vitreous Si2N2O, reaction Si-N + CH3OH → Si-OCH3 + H-N of one molecule with one Si-N bond, one bond picked for low TS energy, r = 1.73 Å, attacked Si coordination: 1 O + 3 N, leaving N coordination: 3 Si (93°, 156° to the bond)
functional: r2SCAN on r2SCAN+rVV10 geometries
remark: not checked against measurements; a learned potential made the glass; other bonds change too
reactant complex energy with respect to the isolated molecule and the empty glass: 0.39 eV

organosilicate glass (SiCOH) with CH2 as a quarter of its bridges (modelled as Si32C16O48H32), reaction Si-C + CH3OH → Si-OCH3 + H-C of one molecule with one Si-C bond, at one 1.85 Å bond picked as typical, with the attacked Si bonded to 2 O and 2 C, and the leaving C to 2 H and 2 Si at angles of 109°, 109° and 110° to the bond
functional: r2SCAN on r2SCAN+rVV10 geometries
remark: not checked against measurements; the glass is a bond-switching model
reactant complex energy with respect to the isolated molecule and the empty glass: 0.17 eV

P2O5-SiO2 glass with an atomic ratio Si:P of 8:1 (model composition Si32P4O74), reaction P-O + CH3OH → P-OCH3 + H-O of one molecule with one P-O bond, for one 1.58 Å P–O bond chosen for a low-energy transition state, attacked P bonded to 4 O, leaving O bonded to 1 P and 1 Si with a bond angle of 137°
functional: r2SCAN+rVV10
remark: not checked against measurements; the glass is a bond-switching model
reactant complex energy with respect to the isolated molecule and the empty glass: -0.61 eV

amorphous hydrogenated silicon carbide (a-SiC:H) containing 42 at.% hydrogen (Si40C44H60 model), reaction Si-H + H2S → Si-SH + H2 of one molecule with one Si-H bond, one representative 1.49 Å bond, attacked Si coordinated by 2 H and 2 C, leaving H by 1 Si
functional: rev-vdW-DF2 on r2SCAN+rVV10 geometries
remark: not checked against measurements; the glass is a bond-switching model
reactant complex energy with respect to the isolated molecule and the empty glass: 0.33 eV